{"compound": "A-La2O3", "system": "La vacancy, charge 0, spin 1/2, about C1 symmetry, nucleus: La with 7 O at 2.28 to 2.79 Å, 2.63 Å from the atom with the most spin", "method": "DD-PBE0 on HSE06 geometries", "remark": "a lower, rearranged state exists; the state is in doubt; the isotropic part lacks core polarization", "isotropic ¹³⁹La hyperfine coupling a [MHz]": -8.88, "axial ¹³⁹La hyperfine coupling b (A∥ = a + 2b) [MHz]": 0.54}